First-principles data

[r²SCAN on HSE06 geometries] c-Si, (Fe_i + In_Si) complex, charge 0, spin 3/2, about C2v symmetry, nucleus: Si with 4 Si at 2.35 to 2.36 Å, 5.95 Å from the atom with the most spin, mean of 2 alike (remark: the isotropic part lacks core polarization): isotropic hyperfine interaction with the ²⁹Si nucleus = -5.08 MHz, anisotropic ²⁹Si hyperfine constant b (A∥ = a + 2b) = -0.71 MHz